First-principles data

Within Boltzmann equation in r2SCAN, Cu2ZnGeSeS3 [Cm] is found to have a relative coherence contribution to the lattice thermal conductivity at 300 K (BTE, r2SCAN) of 1.70 %, a κ_ph anisotropy (most conductive over least conductive direction) at T = 300 K in r2SCAN of 1.21, a smallest principal value of the lattice thermal conductivity tensor at 300 K calculated with the r²SCAN functional of 6.93 W/m-K, a mean fractional phonon linewidth ⟨Γ/ω⟩ at T = 300 K from r²SCAN of 2.5 % and a direction-averaged lattice contribution to the thermal conductivity at 300 K from Boltzmann transport theory at the r2SCAN level of 7.43 W/m-K.

Si2Te [Cmcm] was studied in Boltzmann equation in r2SCAN+D4, where its relative coherence contribution to the lattice thermal conductivity at 300 K (BTE, r2SCAN) equals 0.34 % and its mean relative phonon linewidth at 300 K (dispersion-corrected r2SCAN) equals 0.8 %.

Within Boltzmann equation in r2SCAN, Ga2GeTe [I-42d] is found to have a relative coherence contribution to the lattice thermal conductivity at 300 K (BTE, r2SCAN) of 1.53 %, a ratio of maximum to minimum directional lattice thermal conductivity at 300 K from the Boltzmann transport equation with the r2SCAN functional of 1.10, a lattice contribution to the thermal conductivity along the least conducting axis at 300 K, calculated by solving the BTE with the r²SCAN functional of 9.20 W/m-K, a mean phonon Γ/ω at 300 K (r2SCAN BTE) of 0.93 % and a direction-averaged lattice contribution to the thermal conductivity at 300 K from Boltzmann transport theory at the r2SCAN level of 9.81 W/m-K.

Within Boltzmann equation in r2SCAN+rVV10, BiInS3 [P21/m] is found to have a relative coherence contribution to the lattice thermal conductivity at 300 K (BTE, r2SCAN) of 13.77 %, a ratio of maximum to minimum directional lattice thermal conductivity at 300 K from the Boltzmann transport equation with the r2SCAN functional of 2.38, a lattice contribution to the thermal conductivity along the least conducting axis at 300 K, calculated by solving the BTE with the r²SCAN functional of 1.01 W/m-K, a mean phonon Γ/ω at 300 K (r2SCAN BTE) of 3.96 % and a direction-averaged lattice contribution to the thermal conductivity at 300 K from Boltzmann transport theory at the r2SCAN level of 1.73 W/m-K.